DFT (r2SCAN) gives orthorhombic BeMgC4 (Cmmm, orthorhombic) a min. optical phonon freq. at Γ (imag. as negative) of -381.8 cm^-1, a one-third of the trace of the high-frequency dielectric tensor of 4.660 and a static refractive index n(0) averaged over directions of 2.159.
MACE-MPA-0 (machine-learned potential) gives cubic AlCuPdIr (F-43m, cubic) (under uniaxial strain of +1% in the [110] direction) a min. optical phonon freq. at Γ (imag. as negative) of 136.3 cm^-1.
DFT-PBEsol predicts that MgZr3 (I4/mmm) has a min. optical phonon freq. at Γ (imag. as negative) of 108.4 cm^-1.
DFT-PBEsol predicts that tetragonal Al3Pt4Ti (I4/mmm, tetragonal) (at the lattice parameters of TiRu4Al3) has a min. optical phonon freq. at Γ (imag. as negative) of 49.01 cm^-1.
DFT (LDA) gives rhombohedral Ga2Se2Te (R-3m, rhombohedral) (ε_biax = +0.5% in the (0001) plane) a min. optical phonon freq. at Γ (imag. as negative) of -36.20 cm^-1.
PET-OMat-S (machine-learned potential) gives tetragonal SnGa4Sb2Te (I-42m, tetragonal) a min. optical phonon freq. at Γ (imag. as negative) of 45.76 cm^-1.
DFT-PBEsol predicts that Y4AsP2Se (P2/m) (+1.5% biaxial strain in the (001) plane) has a min. optical phonon freq. at Γ (imag. as negative) of 100.2 cm^-1.
PET-OMat-S (machine-learned potential) predicts that trigonal Pb2GeSn (P3m1, trigonal) (biaxially strained by -2.4% in the (0001) plane, cell otherwise fixed) has a min. optical phonon freq. at Γ (imag. as negative) of 10.87 cm^-1.
PET-OMat-S (machine-learned potential) predicts that hexagonal Nb4B2SnS (P-6m2, hexagonal) has a min. optical phonon freq. at Γ (imag. as negative) of 94.84 cm^-1.
DFT-PBEsol gives trigonal Cu2PbSrAs2 (P-3m1, trigonal) a min. optical phonon freq. at Γ (imag. as negative) of 53.66 cm^-1.
DFT-PBEsol predicts that tetragonal In5P4As (I-4m2, tetragonal) has a min. optical phonon freq. at Γ (imag. as negative) of 46.33 cm^-1, a mean κ_lat (T = 300 K) of 30.52 W m⁻¹ K⁻¹, a 300 K lattice thermal conductivity (LTC) transverse to the c axis of 33.79 W m⁻¹ K⁻¹ and an average lattice thermal conductivity of the isotopically pure crystal at 300 K of 30.63 W m⁻¹ K⁻¹.
rVV10 gives Sc2S2Se (R-3m) a min. optical phonon freq. at Γ (imag. as negative) of 79.27 cm^-1.